Computed values

We ran r²SCAN on a Re<sub>In</sub> center in ZnInGaO<sub>4</sub> (zinc indium gallium oxide) in R3m, #160 (ordered model, q = +1, spin moment 3 μ<sub>B</sub>) and found that its interatomic separation r(Re-O) for the 3 O atoms closest to Re is 2.06 Å, its force constant k of the Re–O stretch (3 nearest O atoms) is 7.8 eV/Å², its Re–O distance (4th to 6th nearest O atoms) is 2.07 Å and its k<sub>stretch</sub>(Re–O) for the 4th–6th nearest O is 7.2 eV/Å².